At the rVV10 level, tetragonal antiperovskite Li2HOCl shows a minimum optical phonon frequency ω_min at the Γ point (imaginary modes negative) of 179.9 cm^-1.

At the PET-MAD-S 1.6+D3(BJ) (machine-learned potential) level, ScSeCl (Pmmn) shows a minimum optical phonon frequency ω_min at the Γ point (imaginary modes negative) of 83.74 cm^-1.

According to DFT (PBEsol), Pt5YMg4 (P4/mmm) has a minimum optical phonon frequency ω_min at the Γ point (imaginary modes negative) of 48.83 cm^-1.

According to DFT (PBEsol), AlZnTi3 (Cmcm) has a minimum optical phonon frequency ω_min at the Γ point (imaginary modes negative) of 119.6 cm^-1.

At the MACE-MPA-0 (machine-learned potential) level, ScPd2Cu (I4/mmm) shows a minimum optical phonon frequency ω_min at the Γ point (imaginary modes negative) of 113.9 cm^-1.

At the DFT (PBEsol) level, InAuTe2 (I-42m) shows a minimum optical phonon frequency ω_min at the Γ point (imaginary modes negative) of 29.56 cm^-1.

At the PET-OMat-S (machine-learned potential) level, Ru4Ir4Co (I4/mmm) shows a minimum optical phonon frequency ω_min at the Γ point (imaginary modes negative) of 112.5 cm^-1.

At the DFT (PBEsol) level, MoCoGa (I4mm) shows a minimum optical phonon frequency ω_min at the Γ point (imaginary modes negative) of 171.6 cm^-1.

At the DFT (PBEsol) level, Li2RbF3 (I4/mmm) shows a minimum optical phonon frequency ω_min at the Γ point (imaginary modes negative) of 96.90 cm^-1, an average electronic part of the relative permittivity of 2.193, a directionally averaged long-wavelength refractive index of 1.481 and an optical anisotropy Δn (ne − no) of 0.001.

At the PET-OMAD-S (machine-learned potential) level, Y6P5As (C2/m) shows a minimum optical phonon frequency ω_min at the Γ point (imaginary modes negative) of 122.1 cm^-1.

At the DFT (PBEsol) level, MoGeSi (P4/mmm) shows a minimum optical phonon frequency ω_min at the Γ point (imaginary modes negative) of 157.7 cm^-1.

At the DFT (PBEsol) level, Ag6InAl (R-3) shows a minimum optical phonon frequency ω_min at the Γ point (imaginary modes negative) of 35.37 cm^-1.

At the SevenNet-0 (machine-learned potential) level, Au2Ca2Ba (I4/mmm) shows a minimum optical phonon frequency ω_min at the Γ point (imaginary modes negative) of 31.57 cm^-1.

According to PET-OMAD-S (machine-learned potential), Hf2Sc3N4 (C2/m) has a minimum optical phonon frequency ω_min at the Γ point (imaginary modes negative) of 122.0 cm^-1.

At the PET-OMat-S (machine-learned potential) level, LaPdAuSn2 (P21/m) shows a minimum optical phonon frequency ω_min at the Γ point (imaginary modes negative) of 34.46 cm^-1.

At the MACE-MPA-0 (machine-learned potential) level, Ni2Ge3O8 (C2/m) shows a minimum optical phonon frequency ω_min at the Γ point (imaginary modes negative) of 143.3 cm^-1.

According to DFT (PBEsol), InNi2Zr2 (Cmmm) has a minimum optical phonon frequency ω_min at the Γ point (imaginary modes negative) of 96.10 cm^-1.

At the SevenNet-0+D3(BJ) (machine-learned potential) level, KSnFI2 (P21/m) (remark: doubtful: it relaxed to a cell whose proportions differ from the given one's by over 8%) shows a minimum optical phonon frequency ω_min at the Γ point (imaginary modes negative) of 27.70 cm^-1.

According to DFT (PBEsol), SnCdPb2Te4 (R3m) has a minimum optical phonon frequency ω_min at the Γ point (imaginary modes negative) of 43.12 cm^-1.

At the MACE-MPA-0+D3(BJ) (machine-learned potential) level, CdCa2I6 (P-31m) shows a minimum optical phonon frequency ω_min at the Γ point (imaginary modes negative) of 34.24 cm^-1.

According to PET-OMAD-S (machine-learned potential), Ag2Te2S (C2/m) has a minimum optical phonon frequency ω_min at the Γ point (imaginary modes negative) of 26.26 cm^-1.

At the PET-OMat-S (machine-learned potential) level, RhLiRb2H6 (P-3m1) shows a minimum optical phonon frequency ω_min at the Γ point (imaginary modes negative) of 56.31 cm^-1.

According to DFT (PBEsol), Ru2YGeSi (I4mm) has a minimum optical phonon frequency ω_min at the Γ point (imaginary modes negative) of 129.3 cm^-1.

According to DFT (PBEsol), Pt5Rh4 (I4/mmm) has a minimum optical phonon frequency ω_min at the Γ point (imaginary modes negative) of 112.3 cm^-1.

According to PET-OMat-S (machine-learned potential), Pt8Al (I4/mmm) has a minimum optical phonon frequency ω_min at the Γ point (imaginary modes negative) of 81.64 cm^-1.

According to PET-OMAD-S (machine-learned potential), MoV (Fd-3m) has a minimum optical phonon frequency ω_min at the Γ point (imaginary modes negative) of 227.5 cm^-1.

At the DFT (PBEsol) level, Sc2GeTe4 (I-4m2) shows a minimum optical phonon frequency ω_min at the Γ point (imaginary modes negative) of 11.23 cm^-1.

At the DFT (PBEsol) level, PdY2Ge2 (P4/mbm) shows a minimum optical phonon frequency ω_min at the Γ point (imaginary modes negative) of 65.84 cm^-1.

According to SevenNet-0 (machine-learned potential), Ru4MnV5 (P4/mmm) has a minimum optical phonon frequency ω_min at the Γ point (imaginary modes negative) of 55.23 cm^-1.

At the PET-OMat-S (machine-learned potential) level, RhV2C (P6_3/mmc) shows a minimum optical phonon frequency ω_min at the Γ point (imaginary modes negative) of 69.67 cm^-1.

According to PET-OMAD-S (machine-learned potential), Sc2AuGa3 (P3m1) has a minimum optical phonon frequency ω_min at the Γ point (imaginary modes negative) of 95.79 cm^-1.

At the DFT (PBEsol) level, ZnPdSr2 (R3m) shows a minimum optical phonon frequency ω_min at the Γ point (imaginary modes negative) of 72.73 cm^-1.